First-principles data

## polar o-phase (Pca21) HfO2 (111) film with 5 layers of metal ions and vacuum on both sides, slab at +3% equibiaxial strain, polar axis along [001], coverage of 1 OH⁻ (positive face) and 1 H⁺ (negative face) per 48 Å²
one-shot HSE06 on r²SCAN+rVV10 orbitals and geometries results
remark: not checked against measurements; sensitive to the arrangement of H; the k-mesh can miss a band edge
ionization energy (IE) of the surface toward which the polarization points: 7.66 eV
ionization energy of the negative polar surface: 6.79 eV
electron affinity (positive polarization face): 1.96 eV
electron affinity (negative polarization face): 1.09 eV
calculated VBM–CBM gap (counting any surface states): 5.70 eV

## freestanding ZrO2 membrane with (010) faces and 6 cation layers, derived from the monoclinic P21/c polymorph, with 1 × (3 O → 2 N) substitution on each surface per 27 Å² cell
HSE06 on r²SCAN+rVV10 geometries results
remark: not checked against measurements; the k-mesh can miss a band edge
E_vac − E_VBM averaged over both surfaces: 7.79 eV
electron affinity E_vac − EC (avg. of both sides): 4.02 eV
calculated VBM–CBM gap (counting any surface states): 3.77 eV

## polar o-phase (Pca21) Hf0.5Zr0.5O2 (111) film with 3 layers of metal ions and vacuum on both sides, polarized along c, alternating planes of hafnium and zirconium, F⁻ attached to the positive face and fluorine substituted for oxygen on the negative face, 1 of each per 45 Å²
one-shot HSE06 on r²SCAN+rVV10 orbitals and geometries results
remark: not checked against measurements; the k-mesh can miss a band edge
ionization energy (IE) of the surface toward which the polarization points: 8.14 eV
ionization energy of the negative polar surface: 7.76 eV
electron affinity (positive polarization face): 2.63 eV
electron affinity (negative polarization face): 2.24 eV
calculated VBM–CBM gap (counting any surface states): 5.51 eV